## tetragonal ZnCu2SiTe4 (space group #82), (100) facet
r²SCAN results
surface energy: 0.56 J/m2

## monoclinic CuGa3N20O56 (space group #5), (20-1) facet
r2SCAN+rVV10 results
surface energy: 0.20 J/m2

## AgZnInS3 (space group Cm), (20-1) surface
r²SCAN results
surface energy: 0.48 J/m2

## rhombohedral Hf4N3 (hafnium nitride) (space group #160), (10-14) facet
r²SCAN results
surface energy: 2.05 J/m2

## orthorhombic Sc5Te2 (scandium telluride) (space group #63), (010) facet
PBEsol results
surface energy: 1.00 J/m2

## tetragonal CuLaSbO (space group #129), (114) facet
r²SCAN results
surface energy: 0.78 J/m2

## SmNb2N4 (space group Pnma), (101) surface
r²SCAN results
surface energy: 1.52 J/m2

## triclinic Ga3WN20O56 (space group #1), (011) facet
r2SCAN+rVV10 results
surface energy: 0.16 J/m2

## orthorhombic Sr-Pd-In compound SrPd2In5 (space group #71), (121) facet
r²SCAN results
surface energy: 0.75 J/m2

## Cu3Au-type Pt3Cr, (111) facet
r²SCAN results
surface energy: 1.85 J/m2

## Zn15SnGe16As8P24 (space group P1), (110) surface
r²SCAN results
remark: may be polar
surface energy: 0.76 J/m2

## cubic Y3MgO (yttrium magnesium oxide) (space group #221), (100) facet
r²SCAN results
surface energy: 1.08 J/m2

## RaSr7Al12O24Se2 (space group R3m), (02-21) surface
r²SCAN results
remark: may be polar
surface energy: 1.34 J/m2

## Pr2Ir3Al (space group P63/mmc), (10-13) surface
PBEsol results
surface energy: 1.73 J/m2

## ScMo2O6 (space group P42/mnm), (210) surface
r²SCAN results
surface energy: 0.93 J/m2

## tetragonal LaAgSb2 (lanthanum silver antimonide) (space group #129), (111) facet
r²SCAN results
surface energy: 0.79 J/m2

## rock-salt CrN (space group #225), (311) facet
r²SCAN results
surface energy: 2.76 J/m2

## FeNb4V3Se20 (space group Pm), (10-2) surface
r2SCAN+rVV10 results
surface energy: 0.30 J/m2

## Y8MnSc18N27 (space group C2/m), (021) surface
r²SCAN results
surface energy: 2.03 J/m2

## orthorhombic Mn-Fe-Ga compound Mn2Fe3Ga3 (space group #47), (001) facet
r²SCAN results
surface energy: 1.32 J/m2

## tetragonal AlZn8Si7Sb16 (space group #82), (103) facet
r²SCAN results
surface energy: 0.67 J/m2

## monoclinic Cr4Al3GaMg4S16 (space group #10), (10-1) facet
r²SCAN results
surface energy: 1.04 J/m2

## cubic Laves phase Al2La (space group #227), (211) facet
r²SCAN results
surface energy: 1.17 J/m2

## tetragonal W2B (tungsten boride) (space group #140), (112) facet
PBEsol results
surface energy: 3.73 J/m2

## tetragonal Au-Zn compound AuZn4 (space group #87), (301) facet
r²SCAN results
surface energy: 0.84 J/m2

## monoclinic Sm2W3Si4 (samarium tungsten silicide) (space group #14), (100) facet
r²SCAN results
surface energy: 1.35 J/m2

## chalcopyrite MgSnAs2 (space group I-42d), (100) surface
r2SCAN+rVV10 results
surface energy: 0.84 J/m2

## orthorhombic Sc3Mn4Ge4 (scandium manganese germanide) (space group #71), (011) facet
r²SCAN results
surface energy: 1.30 J/m2

## orthorhombic Ti-Nb-Os compound TiNbOs (space group #63), (001) facet
r²SCAN results
surface energy: 2.70 J/m2

## orthorhombic HfSbTe (space group #71), (011) facet
r2SCAN+rVV10 results
surface energy: 0.68 J/m2

## orthorhombic MgZr2O5 (magnesium zirconium oxide) (space group #63), (001) facet
r²SCAN results
surface energy: 1.12 J/m2

## monoclinic Cu3Te2 (copper telluride) (space group #11), (100) facet
r²SCAN results
surface energy: 0.10 J/m2